Crystal; Symmetry; System; Method; Remark; A_iso(⁶⁹Ga) [MHz]; Anisotropic part (A∥ − a_iso)/2 of the ⁶⁹Ga hyperfine interaction [MHz]
hexagonal gallium mononitride; -; Fe–vacancy defect pair (Fe_Ga–V_N), charge +2, spin 2, about Cs symmetry, nucleus: Ga with 4 N at 1.94 to 1.96 Å, 3.09 Å from the atom with the most spin, mean of 2 alike; r2SCAN on HSE06 geometries; "the isotropic part lacks core polarization; in a test radical the isotropic part was over 25% off the all-electron value"; 8.39; 1.22
β-Ga2O3; C2/m; N on O's site next to interstitial H, charge +1, spin 1/2, on the O site with 3 Ga at a mean 1.87 Å, about C1 symmetry, nucleus: Ga with 3 O at 1.80 to 1.94 Å and 1 N at 1.87 Å, 1.87 Å from the atom with the most spin; r2SCAN on HSE06 geometries; "this charge is never the stable one; the isotropic part lacks core polarization; in a test radical the isotropic part was over 25% off the all-electron value"; -146; 3.24